DFT results

## Na2S in P63/mmc, at 8 GPa
HSE06@PBE results
calculated energy gap: 3.4 eV